First-principles data

- hexagonal Ba$_{3}$Fe$_{2}$O$_{9}$W in P6$_{3}$mc, no. 186: r2SCAN+U magnitude of the Fe spin magnetic moment with spin-orbit coupling 3.83 μB
- monoclinic Ni$_{3}$Sb$_{2}$Se$_{2}$ in C2/m, no. 12: r2SCAN reflectivity at 450 nm 49 %, reflectivity at 550 nm 53 %, reflectivity at 633 nm 54 %, reflectivity at 650 nm 54 %
- orthorhombic B$_{2}$Ni$_{5}$Zr in Immm, no. 71: r2SCAN σ$_{abs}$/V for a small spherical nanoparticle in water at λ = 400–700 nm 15 μm²/μm³, σ$_{abs}$/V for a small spherical nanoparticle in water at λ = 700–1350 nm 3.7 μm²/μm³
- orthorhombic Cu$_{2}$Pt$_{5}$Rh in Pbam, no. 55: r2SCAN hyperbolic bandwidth 0.00 eV, average interband contribution to Im(ε) in the 800–2500 nm range 72
- VPt12Zn3 in P4/mmm: r2SCAN relative change in magnetic moment per unit volumetric strain, (dM/M)/(dV/V) 3.30, K 240 GPa
- orthorhombic NbRhTa$_{4}$ in Cmmm, no. 65: r2SCAN Fermi-level DOS projected onto Ta 5d orbitals (per eV per Ta atom) 0.45, Fermi-level DOS projected onto Nb 4d orbitals (per eV per Nb atom) 0.51, Fermi-level DOS projected onto Rh 4d orbitals (per eV per Rh atom) 0.30
- Tl2VCl5F in I4mm: r2SCAN+U+rVV10 magnitude of the V spin magnetic moment with spin-orbit coupling 0.76 μB
- NbPd9Zn2 in P4/mmm: r2SCAN elastic tensor component C$_{11}$ 227 GPa, elastic tensor component C$_{12}$ 158 GPa, elastic tensor component C$_{13}$ 156 GPa, elastic tensor component C$_{33}$ 215 GPa, elastic tensor component C$_{44}$ 89.6 GPa, elastic tensor component C$_{66}$ 84.9 GPa